{"compound": "monoclinic hafnium(IV) oxide", "space_group": "P21/c, monoclinic", "system": "Ag interstitial defect, net spin 0 μB at charge +1 and 1 μB at charge 0", "method": "r2SCAN + one-dimensional multiphonon theory with HSE06 coupling", "remark": "one charge is never the lowest (negative U); from an extrapolated curve; near or past the s-wave limit, so it only shows fast capture; such values missed their lab check badly, and real capture can be far faster", "direct multiphonon capture cross-section at 300 K (electron capture at charge +1) [cm²]": 1.6e-13}